Calculated properties

compound & space group & case & theory & atomic volume [A^3/atom] \\
\hline
BeZn$_{4}$S$_{4}$Te & R3m, #160 & - & PBEsol+U & 19.5 \\
GaAlSeS & P3m1, #156 & -2% equibiaxial strain in (0001) & rev-vdW-DF2 & 22.8 \\